DFT results

compound; case; functional; remark; result
SiH4* → SiH3* + H* on Ru(0001) precovered with 6.9 Cl/nm²; 1.02 nm² of surface per periodic cell; harmonic transition-state theory on RPBE//rev-vdW-DF2; any barrier to entering the layer is left out; log10 of the probability of reaction per impinging gas molecule at 300 °C, provided the layer does not block it -4.4
reaction Co(acac)3* → Co(acac)2* + acac* on Si-terminated CoSi2(111) precovered with 16.1 Si per nm²; 1.49 nm² cell, acac: acetylacetonate; harmonic transition-state theory on RPBE//rev-vdW-DF2; "the barrier may be far too high, as the path may not begin at the reactant's lowest pose; DFT didn't follow the whole path; may be too fast, as any rise to the separated fragments isn't counted"; log10 of the reactive sticking coefficient at 300 °C -23.9